Computed values

## In2Ga2SSe3 (P3m1)
PET-OMat-S+D3(BJ) (machine-learned potential) results
Voigt–Reuss–Hill shear modulus: 16.82 GPa
Hill-averaged Young's modulus: 42.51 GPa
elastic stiffness constant C$_{11}$: 77.30 GPa
elastic stiffness constant C$_{12}$: 26.50 GPa
elastic stiffness constant C$_{13}$: 11.43 GPa
elastic stiffness constant C$_{33}$: 38.10 GPa